Compound  System  Method  Remark  Harmonic free energy of adsorption at 10 Pa (200 °C) [eV]  Harmonic free energy of adsorption at 10 Pa (300 °C) [eV]  Harmonic free energy of adsorption at 10 Pa (400 °C) [eV]
adsorbed C₂H₆ on Al/Co-terminated CoAl(110)  -  r2SCAN+rVV10//rev-vdW-DF2  the same calculation in rev-vdW-DF2 missed its lab check on binding energies; the slab's lower magnetic state isn't used  0.69  0.88  1.06
Mo(PhEt)2 adsorbed on Mo(110)  PhEt: ethylbenzene  optB88-vdW//rev-vdW-DF2  the same calculation in rev-vdW-DF2 missed its lab check on binding energies  -0.77  -0.47  -0.18
CH₃CCH on a C54 TiSi₂(131) surface terminated by both Si and Ti atoms (indexed with a < b < c)  -  rev-vdW-DF2  this method missed its lab check on binding energies  -1.43  -1.15  -0.88
SiCl3CH3 adsorbed on Si-terminated tetragonal MoSi2(112)  -  r2SCAN+rVV10//rev-vdW-DF2  the same calculation in rev-vdW-DF2 missed its lab check on binding energies  0.75  0.99  1.22
SiH₄ on the silicon-terminated IrSi(011) surface, Miller index referred to axes b < a < c  -  r2SCAN+rVV10//rev-vdW-DF2  the same calculation in rev-vdW-DF2 missed its lab check on binding energies; some starts fell apart, so it may be short-lived  0.66  0.84  1.02
Al(CH₃)Cl₂ adsorbate on W(110)  -  r2SCAN+rVV10//rev-vdW-DF2  the same calculation in rev-vdW-DF2 missed its lab check on binding energies; some starts fell apart, so it may be short-lived  -1.36  -1.10  -0.84
CF2CO adsorbed on Ru(0001)  -  RPBE//rev-vdW-DF2  the same calculation in rev-vdW-DF2 missed its lab check on binding energies  -0.78  -0.49  -0.20
HI adsorbed on the Al-terminated Al₃Ta(110) surface  -  rev-vdW-DF2  this method missed its lab check on binding energies; some starts fell apart, so it may be short-lived  0.72  0.93  1.13
adsorbed CH₃F on Co/Si-terminated CoSi(100)  -  rev-vdW-DF2  this method missed its lab check on binding energies  0.70  0.91  1.11
NCCHO adsorbate on Cu(111)  -  optB88-vdW//rev-vdW-DF2  the same calculation in rev-vdW-DF2 missed its lab check on binding energies  0.58  0.83  1.09
Hhfac adsorbed on Ir(211)  Hhfac: hexafluoroacetylacetone (enol)  r2SCAN+rVV10//rev-vdW-DF2  the same calculation in rev-vdW-DF2 missed its lab check on binding energies  -1.56  -1.26  -0.95
atomic F adsorbed on N-terminated ε-TaN(10-11)  -  r2SCAN+rVV10//rev-vdW-DF2  the same calculation in rev-vdW-DF2 missed its lab check on binding energies  -5.22  -5.01  -4.80